First-principles data

Ge(110), with one H on each top Ge atom, etch step (*Ge)(*GeH)Ge(OH)2 + H2O(g) → (*Ge)Ge(OH)3 + *GeH2 (H2O breaking the Ge-Ge chain bond; once the site has reacted with 1 H2O), 1.36 nm² cell; transition-state theory on RPBE//r2SCAN+rVV10 (remark: r2SCAN+rVV10 missed its lab check on barriers); log₁₀ of the barrier-crossing rate (s⁻¹ per free site) from the gas phase at 25 °C and 1 Torr -26.6; log₁₀ of the barrier-crossing rate (s⁻¹ per free site) from the gas phase at 250 °C and 1 Torr -14.2; log₁₀ of the barrier-crossing rate (s⁻¹ per free site) from the gas phase at 600 °C and 1 Torr -7.5; base-10 logarithm of the first-order rate constant in s⁻¹ for reaction of the adsorbed reactant at 25 °C -18.3
SiO₂(101) (α-cristobalite, 4.9 NH₂/nm²), reaction N-H* + WF6 → N-WF5* + HF (first ligand exchange), 1.63 nm² supercell; transition-state theory on HSE06-D3(BJ)//r2SCAN+rVV10 with a ωB97M-V cluster correction (remark: r2SCAN+rVV10 missed its lab check on barriers; the products lie above the transition state; the surface is metastable, as it has a lower form); log10 of the barrier-crossing rate in s⁻¹ per vacant site from the gas phase at 100 °C and 1 Torr 0.8; log10 of the barrier-crossing rate in s⁻¹ per vacant site from the gas phase at 200 °C and 1 Torr 0.6; log10 of the barrier-crossing rate in s⁻¹ per vacant site from the gas phase at 300 °C and 1 Torr 0.4; log10 of the barrier-crossing rate in s⁻¹ per vacant site from the gas phase at 400 °C and 1 Torr 0.3; log10 of the first-order rate constant in s⁻¹ for barrier crossing from the adsorbed state at 100 °C 2.4; log10 of the first-order rate constant in s⁻¹ for barrier crossing from the adsorbed state at 200 °C 4.5